Task: estimate the HSE06 result for Pt in an interstitial position (Pt_i) in Si (charge +1, spin 1/2, about C2h symmetry, nucleus: Si with 4 Si at 2.32 to 2.58 Å and 1 Pt at 2.39 Å, with the most spin, mean of 2 alike) (remark: probably depends on the cell's size; the isotropic part lacks core polarization).
Answer: ²⁹Si A-tensor principal component of least magnitude -0.34 MHz, middle principal silicon-29 HFC value by magnitude 0.59 MHz and ²⁹Si principal hyperfine coupling constant of largest magnitude -44.4 MHz